DFT results

| crystal | case | theory | remark | result |
|---|---|---|---|---|
| CH2C(C)CCHCHC(C)CCHO/Ru(0001) adsorption system | - | optB88-vdW//rev-vdW-DF2 | the same calculation in rev-vdW-DF2 missed its lab check | formation energy (against CH4(g), H2O(g) and H2(g)) 10.88 eV |
| CH2CH2CH2C/Ir(111) adsorption system | - | RPBE//rev-vdW-DF2 | the same calculation in rev-vdW-DF2 missed its lab check | formation energy (against CH4(g) and H2(g)) 3.72 eV |
| fluorine incorporated in place of oxygen in an amorphous oxide of In, Ga and Zn in the atomic ratio 1:4:1 | O site whose first shell was Ga (1.85, 1.90, 2.13 Å) and Zn (2.20 Å), electron chemical potential at the CBM, atomic chemical potentials set by ½F2 and ½O2 | HSE06 (relaxed in HSE06) | a learned potential made the glass; not checked against measurements; one site in one model | formation energy (charge +1) -0.44 eV; formation energy (charge -1) 0.77 eV |
| O_i defect in amorphous In-Ga oxide, cation ratio In:Ga = 2:1 | Fermi energy at the conduction band edge, ½O2 reference, site relaxing to an O–O peroxide dimer in the 0 charge state, with Ga at 1.90 Å and In at 2.28 Å on one end, Ga at 1.89 Å and In at 2.48 Å on the other | r²SCAN | a learned potential made the glass; not checked against measurements, and a related check on crystals missed; one site in one model | formation energy (charge 0) 0.76 eV; formation energy (charge -2) -0.41 eV |
| Rh(cod) adsorbed on Rh(111) | cod: 1,5-cyclooctadiene | RPBE//rev-vdW-DF2 | the same calculation in rev-vdW-DF2 missed its lab check | formation energy (against Rh(s), CH4(g) and H2(g)) 9.04 eV |
| adsorbed Co(CH2CHCH2)(CO) on Co/Si-terminated CoSi(100) | - | rev-vdW-DF2 | this method missed its lab check | formation energy (against Co(s), CH4(g), H2O(g) and H2(g)) 3.15 eV |
| SiClF2 adsorbed on Ru/Si-terminated CsCl-type RuSi(110) | - | optB88-vdW//rev-vdW-DF2 | the same calculation in rev-vdW-DF2 missed its lab check | formation energy (against HF(g), SiH4(g), HCl(g) and H2(g)) -4.78 eV |
| Ru(cyclo[C(CHCH3)CHCHCHCH]) adsorbed on Al-terminated RuAl(100) | - | rev-vdW-DF2 | this method missed its lab check | formation energy (against Ru(s), CH4(g) and H2(g)) 6.59 eV |
| SiI3 adsorbed on Si-terminated ZrSi2(021) (axes c < a < b) | - | r²SCAN+rVV10//rev-vdW-DF2 | the same calculation in rev-vdW-DF2 missed its lab check; some starts fell apart, so it may be short-lived | formation energy (against HI(g), SiH4(g) and H2(g)) -3.64 eV |
| SiH2Br adsorbed on Si-terminated t-MoSi2(112) | - | rev-vdW-DF2 | this method missed its lab check; some starts fell apart, so it may be short-lived | formation energy (against SiH4(g), HBr(g) and H2(g)) -1.70 eV |
| substitutional chlorine impurity (Cl_O) in amorphous In2O3 | oxygen position formerly bound to four indium atoms at 2.05, 2.11, 2.20 and 2.23 Å, Fermi level at the bottom of the conduction band, relative to half a molecule each of Cl2 and O2 | HSE06 (relaxed in HSE06) | a learned potential made the glass; not checked against measurements; one site in one model; the ion has left its site, so it's more like an interstitial near a neutral vacancy | formation energy (charge -1) 3.94 eV |
| an interstitial O2 molecule in amorphous In-Zn oxide (In:Zn = 1:3) | at a site beside a void where it rests at charge 0 as a triplet O2 molecule, with O bonded to no metal, and O bonded to Zn at 2.47 Å, Fermi level at the conduction band minimum, against O2 gas | DD-PBE0 | a learned potential made the glass; not checked against measurements, and a related check on crystals missed; without dispersion; one site in one model | formation energy (charge 0) 1.24 eV; formation energy (charge -1) 0.43 eV |
| interstitial O in amorphous InGaZnO4 of low density (5.53 g/cm³) | at a site where it rests at charge 0 as a peroxide ion, with O bonded to Ga at 1.91 Å, Zn at 2.02 Å, and O bonded to Zn at 1.90 Å, In at 2.20 Å, Fermi level at the conduction band minimum, against ½O2 | DD-PBE0 | a learned potential made the glass; not checked against measurements, and a related check on crystals missed; one site in one model | formation energy (charge 0) 1.12 eV; formation energy (charge -2) -2.20 eV |
| CH3N(CH2)CH2C(CH3)(O)O/Cu(111) adsorption system | - | r²SCAN+rVV10//rev-vdW-DF2 | the same calculation in rev-vdW-DF2 missed its lab check | formation energy (against CH4(g), NH3(g), H2O(g) and H2(g)) 5.86 eV |
| substitutional Cl on the O site in amorphous Ga-Zn-O (Ga:Zn = 1:1) | site: O, original coordination: 2 Ga (1.92, 1.96 Å) + 2 Zn (2.00, 2.21 Å), Fermi level: CBM, reference states: ½Cl2 and ½O2 | r²SCAN | a learned potential made the glass; not checked against measurements; one site in one model | formation energy (charge +1) 1.52 eV |
| MoO(CH3)Cl3 adsorbed on Mo(111) | - | r²SCAN+rVV10//rev-vdW-DF2 | the same calculation in rev-vdW-DF2 missed its lab check; some starts fell apart, so it may be short-lived | formation energy (against Mo(s), CH4(g), HCl(g), H2O(g) and H2(g)) -6.65 eV |
| +2 charged peroxide defect (self-trapped holes) in amorphous indium gallium zinc oxide (In:Ga:Zn = 4:1:1) | localized within a few Å of an O site at the valence band maximum, originally coordinated by one Zn (1.98 Å) and two In (2.05, 2.13 Å), Fermi level at the CBM, referenced to the defect-free film | HISS | a learned potential made the glass; not checked against measurements, and a related check on crystals missed; one site in one model | formation energy (charge +2) 3.29 eV |
| PtO(acac)/Pt(111) adsorption system | acac: acetylacetonate | optB88-vdW//rev-vdW-DF2 | the same calculation in rev-vdW-DF2 missed its lab check | formation energy (against Pt(s), CH4(g), H2O(g) and H2(g)) 6.25 eV |
| O at an interstitial site in amorphous In-Ga-Zn oxide (In:Ga:Zn = 3:1:1 at. ratio) | at a site where it rests at charge 0 as a peroxide ion, with O bonded to In at 2.26 Å, In at 2.29 Å, In at 2.31 Å, and O bonded to In at 2.27 Å, In at 2.28 Å, Fermi level at the conduction band minimum, against ½O2 | HSE | a learned potential made the glass; not checked against measurements, and a related check on crystals missed; a single hole may be bound too weakly; one site in one model | formation energy (charge -1) 0.53 eV |
| interstitial O in amorphous Ga-Zn oxide (Ga:Zn = 1:5) | at a site where it rests at charge 0 as a peroxide ion, with O bonded to Zn at 1.93 Å, Zn at 2.08 Å, and O bonded to Zn at 1.94 Å, Zn at 1.98 Å, Fermi level at the conduction band minimum, against ½O2 | HISS | a learned potential made the glass; not checked against measurements, and a related check on crystals missed; one site in one model | formation energy (charge 0) 0.73 eV |
| O at an interstitial site in amorphous In-Ga-Zn oxide (In:Ga:Zn = 2:1:3 at. ratio) | at a site where it rests at charge 0 as a peroxide ion, with O bonded to Ga at 1.91 Å, In at 2.38 Å, and O bonded to Zn at 2.01 Å, Zn at 2.02 Å, Zn at 2.15 Å, Fermi level at the conduction band minimum, against ½O2 | r²SCAN | a learned potential made the glass; not checked against measurements, and a related check on crystals missed; one site in one model | formation energy (charge 0) 0.79 eV |
| one absorbed water molecule (undissociated or split into a hydroxyl pair) in an amorphous oxide with cation ratio In:Ga:Zn = 2:3:1 | at a site beside a void where it rests at charge 0 as a whole molecule, with O bonded to In at 2.26 Å, Fermi level at the conduction band minimum, against water vapour | DD-PBE0 | a learned potential made the glass; not checked against measurements, and a related check on crystals missed; without dispersion; one site in one model | formation energy (charge 0) -0.24 eV |
| adsorbed CH3CH2CH2CH2 on Al/Sc-terminated Al3Sc(111) | - | optB88-vdW//rev-vdW-DF2 | the same calculation in rev-vdW-DF2 missed its lab check | formation energy (against CH4(g) and H2(g)) 2.00 eV |
| adsorbed CH2NCH2 on β-phase Mo2N(001) with a mixed Mo–N termination | - | RPBE//rev-vdW-DF2 | the same calculation in rev-vdW-DF2 missed its lab check; the program warned about an electronic state | formation energy (against CH4(g), NH3(g) and H2(g)) 2.39 eV |